When the Ni(PF$_{3}$)* → Ni* + PF$_{3}$* step on aluminum/nickel-terminated NiAl(110) is calculated with harmonic transition-state theory on rev-vdW-DF2 (remark: this method missed its lab check on barriers; an earlier saddle may be higher; the saddle is mainly another motion than the bond's breaking), the log10 of the forward rate coefficient in s⁻¹ at 200 °C is 3.9, the log10 of the forward rate coefficient in s⁻¹ at 300 °C is 5.3, the log10 of the forward rate coefficient in s⁻¹ at 400 °C is 6.4 and the 300 °C reverse rate constant per site at unit coverages, log10(k/s⁻¹) is 8.8. We ran harmonic transition-state theory on RPBE//rev-vdW-DF2 on C2* → 2 C* on the Ni/Si-terminated NiSi(111) surface and found that its log10 of the forward rate coefficient in s⁻¹ at 200 °C is -7.5, its log10 of the forward rate coefficient in s⁻¹ at 300 °C is -3.8 and its log10 of the forward rate coefficient in s⁻¹ at 400 °C is -1.3. When the reaction SiCl2I2* → SiClI2* + Cl* on Si-terminated tetragonal MoSi2(112) is calculated with harmonic transition-state theory on rev-vdW-DF2 (remark: this method missed its lab check on barriers; an adsorbate has partly split; the path may rise further; the barrier may be far too high, as the path may not begin at the reactant's lowest pose; only an estimate, as no saddle converged), the log10 of the forward rate coefficient in s⁻¹ at 200 °C is 8.2, the log10 of the forward rate coefficient in s⁻¹ at 300 °C is 9.0 and the log10 of the forward rate coefficient in s⁻¹ at 400 °C is 9.6. We ran harmonic transition-state theory on RPBE//rev-vdW-DF2 on MoO$_{2}$Cl$_{2}$(a) → MoOCl$_{2}$(a) + O(a) on the Mo(321) facet (remark: it probably has a faster way to split) and found that its log10 of the forward rate coefficient in s⁻¹ at 200 °C is 10.1, its log10 of the forward rate coefficient in s⁻¹ at 300 °C is 10.6, its log10 of the forward rate coefficient in s⁻¹ at 400 °C is 11.0, its 300 °C reverse rate constant per site at unit coverages, log10(k/s⁻¹) is 7.0 and its log10 of the reaction probability per gas-surface collision at 300 °C is 0.0. We ran harmonic transition-state theory on r2SCAN+rVV10//rev-vdW-DF2 on the elementary step CH$_{3}$CHC* → CH$_{2}$CHC* + H* on the Si-terminated (011) surface of PtSi (axes b < a < c) (remark: the same calculation in rev-vdW-DF2 missed its lab check on barriers; the surface itself rearranges) and found that its log10 of the forward rate coefficient in s⁻¹ at 200 °C is 2.8, its log10 of the forward rate coefficient in s⁻¹ at 300 °C is 4.4 and its log10 of the forward rate coefficient in s⁻¹ at 400 °C is 5.6. When the dissociation of adsorbed SiH$_{2}$Cl into adsorbed SiHCl and adsorbed H on the Si-terminated (021) surface of C49-TiSi$_{2}$ (indexed with a < c < b) is calculated with harmonic transition-state theory on optB88-vdW//rev-vdW-DF2 (remark: the same calculation in rev-vdW-DF2 missed its lab check on barriers; the barrier may be too low, as DFT didn't follow the whole path), the log10 of the forward rate coefficient in s⁻¹ at 200 °C is 7.9, the log10 of the forward rate coefficient in s⁻¹ at 300 °C is 8.8, the log10 of the forward rate coefficient in s⁻¹ at 400 °C is 9.5 and the 300 °C reverse rate constant per site at unit coverages, log10(k/s⁻¹) is 7.5. We ran harmonic transition-state theory on rev-vdW-DF2 on the transfer of the cyclo[C(CHCH$_{3}$)CHCHCHCHCH] ligand from Ru(cyclo[C(CHCH$_{3}$)CHCHCHCHCH])(chd)* to the Ru(0001) surface, leaving Ru(chd)* (chd: 1,3-cyclohexadiene) (remark: this method missed its lab check on barriers; close to its periodic image, so may depend on the cell's size; the barrier may be far too high, as the path may not begin at the reactant's lowest pose; no saddle, as the path falls straight to the products) and found that its log10 of the forward rate coefficient in s⁻¹ at 200 °C is 8.6, its log10 of the forward rate coefficient in s⁻¹ at 300 °C is 9.3, its log10 of the forward rate coefficient in s⁻¹ at 400 °C is 9.9 and its 300 °C reverse rate constant per site at unit coverages, log10(k/s⁻¹) is 5.7. When splitting of chemisorbed AlClI$_{2}$ into adsorbed AlClI and an iodine adatom on Al-terminated θ-CuAl$_{2}$(001) is calculated with harmonic transition-state theory on r2SCAN+rVV10//rev-vdW-DF2 (remark: the same calculation in rev-vdW-DF2 missed its lab check on barriers), the log10 of the forward rate coefficient in s⁻¹ at 200 °C is 10.5, the log10 of the forward rate coefficient in s⁻¹ at 300 °C is 10.9, the log10 of the forward rate coefficient in s⁻¹ at 400 °C is 11.2, the 300 °C reverse rate constant per site at unit coverages, log10(k/s⁻¹) is 9.4 and the log10 of the reaction probability per gas-surface collision at 300 °C is 0.0. When the reaction C2* → 2 C* on Al/Rh-terminated RhAl(110) is calculated with harmonic transition-state theory on RPBE//rev-vdW-DF2 (remark: only an estimate, as no saddle converged), the log10 of the forward rate coefficient in s⁻¹ at 200 °C is -19.1, the log10 of the forward rate coefficient in s⁻¹ at 300 °C is -13.5, the log10 of the forward rate coefficient in s⁻¹ at 400 °C is -9.5 and the 300 °C reverse rate constant per site at unit coverages, log10(k/s⁻¹) is 5.8. When the reaction Zr(N(CH3)2)* + H* → Zr* + HN(CH3)2* on Si-terminated ZrSi2(021) (axes c < a < b) is calculated with harmonic transition-state theory on optB88-vdW//rev-vdW-DF2 (remark: the same calculation in rev-vdW-DF2 missed its lab check on barriers), the lg(k$_{f}$/s⁻¹) at 200 °C, site-normalised, unit coverages is -11.6, the lg(k$_{f}$/s⁻¹) at 300 °C, site-normalised, unit coverages is -7.5, the lg(k$_{f}$/s⁻¹) at 400 °C, site-normalised, unit coverages is -4.6 and the 300 °C reverse rate constant per site at unit coverages, log10(k/s⁻¹) is 4.7. We ran harmonic transition-state theory on RPBE//rev-vdW-DF2 on decomposition of adsorbed CNC(CH2)NC to adsorbed CH2CNC and adsorbed CN on Co/Si-terminated CoSi(100) and found that its log10 of the forward rate coefficient in s⁻¹ at 200 °C is -2.9, its log10 of the forward rate coefficient in s⁻¹ at 300 °C is -0.2, its log10 of the forward rate coefficient in s⁻¹ at 400 °C is 1.6 and its 300 °C reverse rate constant per site at unit coverages, log10(k/s⁻¹) is 2.3. When SiHCl(a) → SiCl(a) + H(a) on the Rh(111) facet is calculated with harmonic transition-state theory on rev-vdW-DF2 (remark: this method missed its lab check on barriers; the saddle is mainly another motion than the bond's breaking), the log10 of the forward rate coefficient in s⁻¹ at 200 °C is 10.5, the log10 of the forward rate coefficient in s⁻¹ at 300 °C is 10.9, the log10 of the forward rate coefficient in s⁻¹ at 400 °C is 11.1 and the 300 °C reverse rate constant per site at unit coverages, log10(k/s⁻¹) is 4.4.